[LC-ωPBE-D3(BJ)/SMD//B3LYP-D4] the aqueous cleavage of the Sn-O bond of Sn(OH)3-OGa(OH)2(H2O) (a cluster model of an oxide of In, Ga, Zn or Sn, such as IGZO or ITO) by oxalic acid, 3 further explicit waters, etchant at 1 mol/L, a path on which the metal first binds the new group (remark: this method missed its lab check; the change with temperature is unreliable; the metal has fewer neighbors than in many solids, so may react far more easily than its film; the metal may hold too few waters; ωB97M-V's barriers on metals are below measured ones; forms with a further bridge, which can be much lower, were left out): log10 of the Eyring rate per bond in s⁻¹ (80 °C, 1 mol/L of etchant) = 5.5
[r2SCAN-D4/SMD//B3LYP-D4] Ga-N bond breaking by OH⁻(aq) in GaN modeled as a GaCl2(H2O)-NH2 cluster, 3 further explicit waters, etchant at 1 mol/L, hydrolysis (remark: this method missed its lab check; the change with temperature is unreliable; the metal has fewer neighbors than in many solids, so may react far more easily than its film; the metal may hold too few waters; ωB97M-V's barriers on metals are below measured ones): log10 of the Eyring rate per bond in s⁻¹ (80 °C, 1 mol/L of etchant) = 8.9
[ωB97M-V/C-PCM//B3LYP-D4] silicon–carbon bond scission by the HF2⁻ ion in water for SiC or SiCO modeled as the cluster Si(OH)3-CH2SiH3, 2 further explicit waters, etchant at 1 mol/L, associative path (remark: this method missed its lab check; the change with temperature is unreliable): log10 of the Eyring rate per bond in s⁻¹ (80 °C, 1 mol/L of etchant) = -9.5
[ωB97M-V/C-PCM//B3LYP-D4] acid hydrolysis of the Si–N bond of Si(OH)2-NH in the Si(OH)2NH(SiH2NH) ring (silicon nitride cluster model) with H3O⁺ in aqueous solution, 3 further explicit waters, etchant at 1 mol/L, associative path (remark: this method missed its lab check; the change with temperature is unreliable; ωB97M-V's Si-N barriers are far below those from measured etch rates): log10 of the Eyring rate per bond in s⁻¹ (80 °C, 1 mol/L of etchant) = 11.5, log10 of the Eyring rate per bond in s⁻¹ (160 °C, 1 mol/L of etchant) = 10.2
[ωB97M-V/C-PCM//B3LYP-D4] aqueous cleavage of the Si-O bond of Si((CH2)3NH2)(OH)2-OSiH3 (a cluster model of a low-k film or a silane's monolayer) by F⁻, 3 further explicit waters, etchant at 1 mol/L, associative path (remark: this method missed its lab check; the change with temperature is unreliable): log10 of the Eyring rate per bond in s⁻¹ (80 °C, 1 mol/L of etchant) = 0.9
[r2SCAN-D4/SMD//B3LYP-D4] silicon–hydrogen bond cleavage in Si(OH)F2-H by HF under aqueous conditions, 3 further explicit waters, etchant at 1 mol/L, associative path (remark: this method missed its lab check; the change with temperature is unreliable): log10 of the Eyring rate per bond in s⁻¹ (80 °C, 1 mol/L of etchant) = 5.3
[PBE0-D3(BJ)/SMD//B3LYP-D4] scission of the Si-N bond of Si(NHSiH3)(NH2)2-NHSiH3 (a Si3N4 model cluster) by OH⁻ in aqueous solution, 3 further explicit waters, etchant at 1 mol/L, associative path (remark: this method missed its lab check; the change with temperature is unreliable; ωB97M-V's Si-N barriers are far below those from measured etch rates): log10 of the Eyring rate per bond in s⁻¹ (80 °C, 1 mol/L of etchant) = 2.1
[LC-ωPBE-D3(BJ)/SMD//B3LYP-D4] oxidation of the Si–Ge bond in the SiGe cluster model Si(GeH3)2F-GeH3 by H2O2 in aqueous solution, 3 further explicit waters, etchant at 1 mol/L, multistep oxidation (remark: this method missed its lab check; the change with temperature is unreliable; ωB97M-V's barriers for Ge and SiGe are far above those from measured etch rates): log10 of the Eyring rate per bond in s⁻¹ (80 °C, 1 mol/L of etchant) = -4.7
[PBE0-D3(BJ)/SMD//B3LYP-D4] Si-O bond cleavage in Si(OH)2F-OH by HF in aqueous solution, 3 further explicit waters, etchant at 1 mol/L, associative path (remark: this method missed its lab check; the change with temperature is unreliable): log10 of the Eyring rate per bond in s⁻¹ (80 °C, 1 mol/L of etchant) = 5.5
[LC-ωPBE-D3(BJ)/SMD//B3LYP-D4] cleavage of the Ta–O bond by HF in water for the TaO(OH)2-OTaO(OH)2 cluster model of Ta2O5, 3 further explicit waters, etchant at 1 mol/L, a path on which the metal first binds the new group (remark: this method missed its lab check; the change with temperature is unreliable; the metal has fewer neighbors than in many solids, so may react far more easily than its film; the metal may hold too few waters; ωB97M-V's barriers on metals are below measured ones; forms with a further bridge, which can be much lower, were left out): log10 of the Eyring rate per bond in s⁻¹ (80 °C, 1 mol/L of etchant) = -1.8
[r2SCAN-D4/SMD//B3LYP-D4] aqueous cleavage of the Si-O bond of Si(CH2SiH3)(OH)2-OSiH3 (a cluster model of a low-k film or a silane's monolayer) by HF with H3O⁺, 3 further explicit waters, etchant at 1 mol/L, its parts already together, associative path (remark: this method missed its lab check; the change with temperature is unreliable): log10 of the Eyring rate per bond in s⁻¹ (80 °C, 1 mol/L of preassociated etchant) = 0.9
[PBE0-D3(BJ)/SMD//B3LYP-D4] the aqueous cleavage of the Si-N bond of SiF-NH at a corner of the cage Si4(NH)6, whose other corners bear H (a cluster model of silicon nitride) by HF2⁻, 3 further explicit waters, etchant at 1 mol/L, associative path (remark: this method missed its lab check; the change with temperature is unreliable; ωB97M-V's Si-N barriers are far below those from measured etch rates): log10 of the Eyring rate per bond in s⁻¹ (80 °C, 1 mol/L of etchant) = 5.5
[LC-ωPBE-D3(BJ)/SMD//B3LYP-D4] the aqueous cleavage of the Si-N bond of Si(NHSiH3)3-NH2 (a cluster model of silicon nitride) by HF with H3PO4, 3 further explicit waters, etchant at 1 mol/L, its parts already together, associative path (remark: this method missed its lab check; the change with temperature is unreliable; ωB97M-V's Si-N barriers are far below those from measured etch rates): log10 of the Eyring rate per bond in s⁻¹ (80 °C, 1 mol/L of preassociated etchant) = 2.2, log10 of the Eyring rate per bond in s⁻¹ (160 °C, 1 mol/L of preassociated etchant) = 4.3
[ωB97M-V/C-PCM//B3LYP-D4] the aqueous cleavage of the Si-N bond of Si(NHSiH3)2(NH2)-NH2 (a cluster model of silicon nitride) by H3PO4, 3 further explicit waters, etchant at 1 mol/L, associative path (remark: this method missed its lab check; the change with temperature is unreliable; ωB97M-V's Si-N barriers are far below those from measured etch rates): log10 of the Eyring rate per bond in s⁻¹ (80 °C, 1 mol/L of etchant) = 7.3, log10 of the Eyring rate per bond in s⁻¹ (160 °C, 1 mol/L of etchant) = 6.3
[r2SCAN-D4/SMD//B3LYP-D4] Si-N bond breaking by H2O (aqueous, Si3N4 cluster model Si(OH)3-NHSi(OH)3), 3 further explicit waters, in pure water, associative path (remark: this method missed its lab check; the change with temperature is unreliable; ωB97M-V's Si-N barriers are far below those from measured etch rates): log10 of the Eyring rate per bond in s⁻¹ (80 °C, in pure water) = 3.4, log10 of the Eyring rate per bond in s⁻¹ (160 °C, in pure water) = 3.2
[LC-ωPBE-D3(BJ)/SMD//B3LYP-D4] reaction of the Cl⁻ anion with Hf(OH)3–OHf(OH)3 (model compound for HfO2) that cleaves the Hf–O linkage in water, 3 further explicit waters, etchant at 1 mol/L, a path on which the metal first binds the new group (remark: this method missed its lab check; the change with temperature is unreliable; the metal has fewer neighbors than in many solids, so may react far more easily than its film; the metal may hold too few waters; ωB97M-V's barriers on metals are below measured ones; forms with a further bridge, which can be much lower, were left out): log10 of the Eyring rate per bond in s⁻¹ (80 °C, 1 mol/L of etchant) = 3.1
[r2SCAN-D4/SMD//B3LYP-D4] hydrolysis of the Zr–O bond in the ZrO2 cluster model Zr(OH)3-OZr(OH)3 by H2O in aqueous solution, 3 further explicit waters, in pure water, hydrolysis (remark: this method missed its lab check; the change with temperature is unreliable; the metal has fewer neighbors than in many solids, so may react far more easily than its film; the metal may hold too few waters; ωB97M-V's barriers on metals are below measured ones; forms with a further bridge, which can be much lower, were left out): log10 of the Eyring rate per bond in s⁻¹ (80 °C, in pure water) = 6.0, log10 of the Eyring rate per bond in s⁻¹ (160 °C, in pure water) = 7.1
[r2SCAN-D4/SMD//B3LYP-D4] aqueous-phase F⁻ attack that cleaves the Si–N bond of the SiN_x model cluster Si(NH2)2F-NHSiH3, 3 further explicit waters, etchant at 1 mol/L, associative path (remark: this method missed its lab check; the change with temperature is unreliable; ωB97M-V's Si-N barriers are far below those from measured etch rates): log10 of the Eyring rate per bond in s⁻¹ (80 °C, 1 mol/L of etchant) = 1.1
[r2SCAN-D4/SMD//B3LYP-D4] reaction of the F⁻ anion with SiH2(GeH3)–GeH3 (model compound for SiGe) that cleaves the Si–Ge linkage in water, 3 further explicit waters, etchant at 1 mol/L, associative path (remark: this method missed its lab check; the change with temperature is unreliable; ωB97M-V's barriers for Ge and SiGe are far above those from measured etch rates): log10 of the Eyring rate per bond in s⁻¹ (80 °C, 1 mol/L of etchant) = -0.2
[PBE0-D3(BJ)/SMD//B3LYP-D4] the aqueous cleavage of the Zn-O bond of Zn(OH)(H2O)2-OZn(OH)(H2O)2 (a cluster model of an oxide of In, Ga, Zn or Sn, such as IGZO or ITO) by two HF, 3 further explicit waters, etchant at 1 mol/L, its parts already together, a path on which the metal first binds the new group (remark: this method missed its lab check; the change with temperature is unreliable; the metal has fewer neighbors than in many solids, so may react far more easily than its film; the metal may hold too few waters; ωB97M-V's barriers on metals are below measured ones; forms with a further bridge, which can be much lower, were left out): log10 of the Eyring rate per bond in s⁻¹ (80 °C, 1 mol/L of preassociated etchant) = 7.2
[r2SCAN-D4/SMD//B3LYP-D4] HCl-mediated Si–N bond cleavage in the SiF3-N(SiH3)2 cluster model of SiN_x in water, 3 further explicit waters, etchant at 1 mol/L, its parts already together, associative path (remark: this method missed its lab check; the change with temperature is unreliable; ωB97M-V's Si-N barriers are far below those from measured etch rates): log10 of the Eyring rate per bond in s⁻¹ (80 °C, 1 mol/L of preassociated etchant) = 3.5
[r2SCAN-D4/SMD//B3LYP-D4] aqueous-phase oxidation by the HO2⁻ anion of the Ge–H bond in SiGe modeled as a GeH2(SiH3)–H cluster, 3 further explicit waters, etchant at 1 mol/L, one-step oxidation (remark: this method missed its lab check; the change with temperature is unreliable; B3LYP-D4 and ωB97M-V disagree, so the saddle may be misplaced; ωB97M-V's barriers for Ge and SiGe are far above those from measured etch rates): log10 of the Eyring rate per bond in s⁻¹ (80 °C, 1 mol/L of etchant) = -0.4
[PBE0-D3(BJ)/SMD//B3LYP-D4] the aqueous cleavage of the Si-Si bond of Si(SiH3)(NH2)(OH)-SiH3 (a cluster model of silicon with nitrogen) by OH⁻, 3 further explicit waters, etchant at 1 mol/L, associative path (remark: this method missed its lab check; the change with temperature is unreliable): log10 of the Eyring rate per bond in s⁻¹ (80 °C, 1 mol/L of etchant) = 4.8
[LC-ωPBE-D3(BJ)/SMD//B3LYP-D4] aqueous-phase ring-opening Si–O cleavage by HF at the SiF2-O linkage of SiF2O(SiH2O)2 (a cluster model of strained SiO2), 3 further explicit waters, etchant at 1 mol/L, associative path (remark: this method missed its lab check; the change with temperature is unreliable): log10 of the Eyring rate per bond in s⁻¹ (80 °C, 1 mol/L of etchant) = 5.0